Simulation summary

When AgIr2S4 [Fd-3m] is calculated with r²SCAN, the nearest neighbours (Ir–S) is 2.38 Å and the nearest neighbours (Ag–S) is 2.48 Å.
When SrCaPd2As2 [P-3m1] is calculated with r²SCAN, the plasma frequency is 4.88 eV, the rms Fermi velocity is 5.51 ×10⁵ m/s, the resistivity times mean free path is 15.0 ×10⁻¹⁶ Ω m², the lowest plasma frequency is 1.22 eV, the highest plasma frequency is 5.91 eV and the resistivity times mean free path along best axis is 10.9 ×10⁻¹⁶ Ω m².
When SrLaAuIn [F-43m] is calculated with r²SCAN, the interband ε2 (0.5 eV) is 17, the interband ε2 (0.75 eV) is 42, the interband ε2 (1 eV) is 27, the interband ε2 (1.25 eV) is 17, the interband ε2 (1.5 eV) is 20 and the interband ε2 (2 eV) is 18.
When ZrRuRhZn [Pmmm] is calculated with r²SCAN, the absorption of a small sphere in water (400 to 700 nm) is 8.6 μm²/μm³ and the absorption of a small sphere in water (700 to 1350 nm) is 6.5 μm²/μm³.
When GdBe13 [Fm-3c] is calculated with r²SCAN, the volume is 9.5 Å³/atom.
When TiVMoCo [P4mm] is calculated with r²SCAN, the colour CIELAB (L*) is 82, the colour CIELAB (a*) is 1, the colour CIELAB (b*) is 3 and the colour CIELAB (C*) is 3.
When Y2NiAuGa4 [Amm2] is calculated with r²SCAN, the bulk modulus is 104 GPa.
When AcGeRuO6 [P-31c] is calculated with r²SCAN, the electron mass (in the ab plane) is 2.8 m_e and the electron mass (along c) is 29 m_e.
We ran r2SCAN+U shifted to the HSE06 gap on RbCdMoF6 [Imma] and found that its onset of direct absorption at 1 per μm is 5.21 eV, its computed onset above band gap is 2.02 eV, its onset of direct absorption at 10 per μm is 6.75 eV, its direct absorption at 589 nm is 0.00 per μm and its efficiency of an ideal solar cell 0.5 μm thick by direct absorption is 0.1 %.
When YAu4Zn3 [R-3m] is calculated with r²SCAN, the nearest neighbours (Au–Zn) is 2.63 Å and the nearest neighbours (Y–Au) is 3.02 Å.
When C16H14O7 [P-1] is calculated with HSE06, the computed least direct gap is 2.60 eV and the computed band gap with spin-orbit coupling is 2.57 eV.
When C6H4CdNO5P [P21/c] is calculated with r2SCAN+rVV10 shifted to the HSE06 gap, the refractive index at 589 nm (perpendicular to the ab plane) is 1.67, the refractive index at 589 nm (along b) is 1.81 and the refractive index at 589 nm (along a) is 1.89.
We ran r2SCAN+U on Co2Fe3W(PO4)6 [R3] and found that its computed least direct gap is 1.95 eV and its computed band gap with spin-orbit coupling is 1.84 eV.
When C6H8Cl2N4 [C2/c] is calculated with r2SCAN+rVV10, the electron effective mass is 21.00 m_e.
When (NH4)2ReI6 [P4/mnc] is calculated with r2SCAN+rVV10, the mean Bader basin volume (N) is 16.3 Å³, the mean Bader basin volume (H) is 3.4 Å³, the mean Bader basin volume (Re) is 17.3 Å³ and the mean Bader basin volume (I) is 46.1 Å³.
When RbNi(CO3)2 [C2/c] is calculated with r2SCAN+U, the nearest neighbours (C–O) is 1.27 Å, the nearest neighbours (Ni–O) is 2.00 Å and the nearest neighbours (Rb–O) is 2.76 Å.
We ran r2SCAN+rVV10 shifted to the HSE06 gap on Li2Sn3Br8 [C2/m] and found that its refractive index at 589 nm (at 42° from a) is 2.24, its refractive index at 589 nm (along b) is 2.27 and its refractive index at 589 nm (at 21° from c) is 2.28.
We ran r2SCAN+rVV10 on Tl3Tb2HoSe6 [C2/m] and found that its distance to the next valence band is 1.01 eV.
We ran r2SCAN+rVV10 on C12H12Ag2CoN8 [P-421c] and found that its gap slope with pressure is -31.5 meV/GPa, its computed gap slope with log volume is 0.70 eV, its computed least direct gap slope with log volume is 0.75 eV, its log moment slope with log volume is 0.01 and its hydrostatic bulk modulus is 22.3 GPa.
When ZrNi6Al [P4/mmm] is calculated with r²SCAN, the absorption of a small sphere in water (400 to 700 nm) is 13 μm²/μm³ and the absorption of a small sphere in water (700 to 1350 nm) is 2.7 μm²/μm³.
We ran r²SCAN on LiPd6Pt [Fm-3m] and found that its electrons per atom (filled shells, Pd 4d) is 9.3, its band centre from the Fermi level (filled shells, Pd 4d) is -2.62 eV, its electrons per atom (filled shells, Pt 5d) is 8.9 and its band centre from the Fermi level (filled shells, Pt 5d) is -3.20 eV.
We ran r²SCAN on LaMg6Sn6 [Immm] and found that its plasma frequency is 3.35 eV, its rms Fermi velocity is 5.83 ×10⁵ m/s, its resistivity times mean free path is 27.3 ×10⁻¹⁶ Ω m², its lowest plasma frequency is 2.79 eV, its highest plasma frequency is 3.96 eV and its resistivity times mean free path along best axis is 20.2 ×10⁻¹⁶ Ω m².
When Li3Sc3GeSe8 [R-3m] is calculated with r²SCAN, the volume is 21.7 Å³/atom.
When C7H7CuINO2 [P21/c] is calculated with r2SCAN+rVV10, the electrons per atom (filled shells, N 2p) is 3.3, the band centre from the valence band top (filled shells, N 2p) is -5.95 eV, the electrons per atom (filled shells, H 1s) is 0.6, the band centre from the valence band top (filled shells, H 1s) is -6.94 eV, the electrons per atom (filled shells, Cu 3d) is 9.8 and the band centre from the valence band top (filled shells, Cu 3d) is -1.34 eV.